Mo (Im3̄m), Zn randomly substituted for Mo, 6.0 per 100 lattice sites, atoms at rest, averaged over directions by r2SCAN + Kubo-Greenwood on PBEsol geometries → residual resistivity ρ0 36.8 μΩ cm, residual resistivity per unit defect concentration 6.1 μΩ cm per % of sites
h-BN (P6₃/mmc), complex formed by a vacancy on the B sublattice and an interstitial H atom, at the measured lattice, charge -2 by r²SCAN → B Bader charge (one atom, 2.7 Å from the defect center) 2.21 e, N Bader charge (one atom, 2.7 Å from the defect center) -2.22 e, B Bader charge (one atom, 2.8 Å from the defect center) 2.22 e, N Bader charge (one atom, 2.8 Å from the defect center) -2.22 e, N Bader charge (one atom, 3.0 Å from the defect center) -2.20 e, B Bader charge (one atom, 3.0 Å from the defect center) 2.24 e
reaction SiCH3* → CH3* + Si* on Si-terminated TaSi2(10-12) precovered with 11.8 Si per nm², 1.53 nm² cell by rev-vdW-DF2 (remark: not checked against measurements; the surface itself rearranges) → ΔEr (each adsorbed species calculated separately) -0.40 eV
amorphous oxide with a metal composition of In:Ga:Zn = 2:1:3, In atom (neighbours O at 2.08, 2.10, 2.15, 2.23, 2.25 and 2.43 Å; nearest metal Zn at 2.83 Å; 2.58 Å from the defect) at interstitial H (charge +1; as a hydroxyl; nearest metals In at 2.6 Å, Ga at 2.6 Å, In at 2.7 Å, In at 3.1 Å and In at 3.2 Å) by HSE06 ΔSCF on r2SCAN geometries (remark: not checked against measurements; a learned potential made the glass; includes a lasting rearrangement of the glass; without the cell's charged background, about 0.2 eV higher per unit of positive charge) → In 3d core-level binding energy shift relative to the In average in the defect-free film 0.04 eV
amorphous Ga-Zn oxide (Ga:Zn = 1:5), O atom (bonded to 1 Ga and 3 Zn; to 3 Zn without the defect; 2.57 Å from the defect) at an O vacancy with one H 2.8 Å away (charge -1; as H on metal; the missing O was bonded to 1 Ga and 2 Zn; the metals nearest to the vacant site are Zn at 1.5 Å, Ga at 1.6 Å, Zn at 1.9 Å, Zn at 3.2 Å and Zn at 3.5 Å) by LAK on r2SCAN geometries (remark: such values missed their lab check; a learned potential made the glass; metals trap two of the electrons, and in HSE06 such forms are almost never as stable as charge +1; the sign means little, as η is near 1) → nuclear quadrupole coupling constant C_Q of ¹⁷O 2.20 MHz
hydrogen interstitial (H_i) in a-In-Ga-Zn-O with In:Ga:Zn = 4:1:1, 174-atom sample no. 7 by DD-PBE0 + transition-state theory with r2SCAN prefactors (remark: a learned potential made the glass; the activation energy is too high, to judge by measurements; corrected for the glass's own relaxation) → activation energy of the defect diffusion coefficient, charge +1, 100–400 °C 0.90 eV, log10 of the pre-exponential factor of the diffusion coefficient in cm²/s, q = +1, from 100 to 400 °C -1.9
gas-phase reaction of MoO₂Cl₂ with CH₃C(O)OH giving MoO₂(CH₃C(O)O)Cl and HCl by ωB97M-V//ωB97X-D3(BJ) (remark: this method missed its lab check on transition metals' reaction enthalpies) → 298 K reaction enthalpy 3.6 kJ/mol, ΔG_rxn (100 °C, 1 bar) 14.2 kJ/mol, ΔG_rxn (200 °C, 1 bar) 17.4 kJ/mol, ΔG_rxn (300 °C, 1 bar) 20.5 kJ/mol, ΔG_rxn (400 °C, 1 bar) 23.5 kJ/mol
Sb 6-mer on clean Si(100) reconstructed p(2×2) with buckled dimers, lowest form found, unreacted with the surface by GGA-PBEsol (remark: the same calculation in r2SCAN+rVV10 missed its lab check; the intact adatom is only metastable) → energy per atom to break the cluster up completely into isolated adatoms on the surface 0.48 eV, binding energy of one atom to the rest of the adsorbed cluster, relative to an isolated adatom (positive if bound) 1.48 eV
bixbyite Y₂O₃, complex formed by Zr on the Y site and an O interstitial, charge -2, C1 symmetry, atom: the defect's O, with 1 Zr, 3 Y and 6 O as neighbours by r²SCAN → on-site force constant along the stiffest axis (all other atoms fixed) 17.9 eV/Å², on-site force constant along the intermediate principal axis (all other atoms fixed) 14.8 eV/Å², lowest eigenvalue of the single-atom Hessian (all other atoms frozen) 10.3 eV/Å²
Ti substituting for Ru in amorphous Ru₄₆W₂₈N₂₆, mean over sites by r²SCAN (remark: not checked against measurements; a learned potential made the glass; some hops don't start from their lowest state; some hops differ from the host atom's; only 2 sites gave a value; sites were chosen for an easy hop of the host's atom) → vacancy binding energy, Eb, with a neighbouring Ru vacancy (positive if attractive) 0.27 eV
Nb (Im-3m), free-standing 1.17 nm thick (110) film, 5 atomic layers, with 6.4 H atoms/nm² adsorbed in an ordered layer on the top face by r²SCAN → Fermi-level DOS normalized per conductor atom 1.19 states/(eV atom)
first transition state in the aqueous cleavage of the Si-H bond of Si(SiH3)2F-H (a cluster model of silicon) by water (helped by H3PO4), 3 further explicit waters, etchant at 1 mol/L, associative path; at this point: Si-O forms by ωB97M-V/SMD//B3LYP-D4 → WBI(Si–H_leaving) 0.80, IAO atomic charge at the Si centre 0.81 e, IAO atomic charge on the departing H atom -0.23 e, Wiberg index for the partially formed Si-O bond 0.38